Computed values

* SrRu₂SiBi₂ (P1̄, triclinic): r2SCAN total magnetic moment per atom 0.00 Bohr magnetons per atom
* HfPtGe (Pnma, orthorhombic): r2SCAN+D4 total magnetic moment per atom 0.00 Bohr magnetons per atom
* MoMnSb₂ (P3̄m1, trigonal): r2SCAN+rVV10 (remark: the magnetic order is undecided) total magnetic moment per atom 0.00 Bohr magnetons per atom
* MnFe₂Ni₉ (P3̄m1, trigonal): r2SCAN total magnetic moment per atom 1.36 Bohr magnetons per atom
* Ti₃NbCo₈Al₄ (Pm3̄m, cubic): PBEsol total magnetic moment per atom 0.31 Bohr magnetons per atom
* SmPd2Al2 (P4/nmm): r2SCAN (remark: 4f moments left out) total magnetic moment per atom 0.00 Bohr magnetons per atom
* β-RbCuC₂: r2SCAN total magnetic moment per atom 0.00 Bohr magnetons per atom
* HfFeRh₂ (I4/mmm, tetragonal): r2SCAN total magnetic moment per atom 0.99 Bohr magnetons per atom
* ZrMnSn (Pnma, orthorhombic): r2SCAN total magnetic moment per atom 0.00 Bohr magnetons per atom
* RuSi₂ (P4/mmm, tetragonal): r2SCAN total magnetic moment per atom 0.00 Bohr magnetons per atom
* Y₂MoO₅ (P4/m, tetragonal): HSE06 total magnetic moment per atom 0.00 Bohr magnetons per atom
* Ca₃Zr₂O₄ (P3̄m1, trigonal): r2SCAN total magnetic moment per atom 0.00 Bohr magnetons per atom
* Ba₃HfO₅ (P4/ncc, tetragonal): r2SCAN total magnetic moment per atom 0.00 Bohr magnetons per atom
* TiNi₂Si₂Bi (P4mm, tetragonal): r2SCAN (remark: the magnetic order is undecided) total magnetic moment per atom 0.02 Bohr magnetons per atom
* half-Heusler LiMgBi (F4̄3m, cubic): r2SCAN total magnetic moment per atom 0.00 Bohr magnetons per atom
* Sc₃GaO₄ (R3̄, rhombohedral): r2SCAN total magnetic moment per atom 0.00 Bohr magnetons per atom
* NiTeO₄ (Pnc2, orthorhombic): PBE0 total magnetic moment per atom 0.00 Bohr magnetons per atom
* ZrSi₂N₄ (P6₁, hexagonal): r2SCAN total magnetic moment per atom 0.00 Bohr magnetons per atom
* Ta₅Ge (Pm, monoclinic): r2SCAN total magnetic moment per atom 0.00 Bohr magnetons per atom
* Nb₄Ni₅Si₃ (P2₁/m, monoclinic): r2SCAN total magnetic moment per atom 0.27 Bohr magnetons per atom
* FeNi₂Au (Cmcm, orthorhombic): r2SCAN (remark: the magnetic order is undecided) total magnetic moment per atom 1.12 Bohr magnetons per atom
* Pa2ZnC2 (I4/mmm): r2SCAN total magnetic moment per atom 0.00 Bohr magnetons per atom
* Li₄Tc₂ON₄ (Pmma, orthorhombic): HSE06 total magnetic moment per atom 0.00 Bohr magnetons per atom
* Ti₃N (R3̄, rhombohedral): r2SCAN total magnetic moment per atom 0.00 Bohr magnetons per atom
* Rb2AuSn (I-4c2): r2SCAN total magnetic moment per atom 0.00 Bohr magnetons per atom
* KZn₂Po₂ (I4/mmm, tetragonal): r2SCAN total magnetic moment per atom 0.00 Bohr magnetons per atom
* Hf₄MnCo₃ (Im3̄m, cubic): r2SCAN+rVV10 total magnetic moment per atom 0.29 Bohr magnetons per atom
* CoS (Pa3̄, cubic): r2SCAN total magnetic moment per atom 0.00 Bohr magnetons per atom
* ScNbOSe₃ (P1̄, triclinic): r2SCAN+rVV10 (remark: the magnetic order is undecided) total magnetic moment per atom 0.10 Bohr magnetons per atom
* LiFeSe₂ (I4̄2d, tetragonal): r2SCAN+rVV10 total magnetic moment per atom 0.00 Bohr magnetons per atom
* KCuFe2S4 (Cc): r2SCAN total magnetic moment per atom 0.00 Bohr magnetons per atom
* TiPd₃Zn₂ (P3̄m1, trigonal): r2SCAN (remark: the magnetic order is undecided) total magnetic moment per atom 0.00 Bohr magnetons per atom